Computed values

Formula; Case; Functional; Remark; Energy of the crystal that it was cut from relative to the bulk monoclinic (P21/c) phase [meV per cation]
freestanding HfO2 membrane with (110) faces and 2 cation layers, derived from the tetragonal P42/nmc polymorph; indexed on a 3.6 × 3.6 × 5.2 Å cell, bare, held to its symmetry; LDA on r2SCAN+rVV10 geometries; not checked against measurements; 114.6
vacuum-separated Hf0.5Zr0.5O2 (101) slab containing 16 cation planes and constructed from the non-centrosymmetric orthorhombic structure (space group Pca2_1); polar axis c, Hf and Zr in alternate planes, bare; PBEsol on r2SCAN+rVV10 geometries; not checked against measurements; 55.2
a free-standing (001) film of 2 cation layers cut from tetragonal (P42/nmc) ZrO2; indexed on a 3.6 × 3.6 × 5.2 Å cell, with 2 H2O taken up on each face per 26 Å² cell; r2SCAN on r2SCAN+rVV10 geometries; not checked against measurements; 79.8